{"formula": "Mg-Zr-Tc compound MgZr₃Tc₂", "sg": "P4/mmm", "xc": "r2SCAN meta-GGA", "formation energy from the elements [eV per atom]": -0.30}